First-principles data

[r2SCAN meta-GGA] (101) ordered Ta0.1Nb0.9 surface (space group P4/mmm), 6.4 Å thick film: surface energy = 2.62 J m⁻²
[r2SCAN meta-GGA] Hf4NO (space group P-1), neutral Hf vacancy (next to 1 N and 2 O), 36-atom cell: average outward displacement of the defect's nearest neighbors = 0.050 Å, maximum host-atom displacement = 0.113 Å
[MACE-MPA-0 (machine-learned potential)] double perovskite Ba2EuSbO6, Cs_Ba center, 1-in-8 replacement: energy of substitution = 3.98 eV
[HSE06 hybrid DFT] KNaTeBr6 (space group P312): computed direct gap Eg,dir = 3.311 eV
[r2SCAN+SOC] (11-20) La2RuSi surface (space group R3m), 10.4 Å thick film: density of states within about 0.2 eV of the Fermi energy = 0.885 states/eV per atom
[HSEsol] Ni5Cu3In4 (space group P3m1), Au_Cu center (next to 5 In and 9 Ni), 1-in-9 replacement: density of states within about 0.4 eV of the Fermi energy = 0.367 states/eV per atom
[DFT (PBEsol)] (100) CaTi2N3 surface (space group Immm), 9.9 Å thick film: surface energy = 1.81 J m⁻²
[r2SCAN meta-GGA] NiAs-type magnesium telluride, Sn_Mg center, 1-in-24 replacement: computed largest energy gap near the Fermi level = 1.271 eV, computed highest occupied to lowest unoccupied eigenvalue gap = 1.271 eV; vs measured: undoped MgTe (phase not stated): band gap = 3.49 eV
[HSE06 hybrid DFT] Sc2Ni6Si, (100) film, about 8 Å thick (on the ordered crystal's own axes), with Co for the outermost Ni (remark: doubtful): workfunction = 3.84 eV
[TASK] Bi3SbS2Te4 (space group Pm), atomically thin sheet, 2-layer (remark: doubtful): electron affinity (EA) = 3.92 eV
[r2SCAN+SOC] Nb5Ru6Pt (space group Immm), (001) surface, 6.3 Å film: workfunction = 4.71 eV
[DFT (PBEsol)] ZnCrAlS4 (space group Imma): largest on-site spin moment = 2.727 Bohr magnetons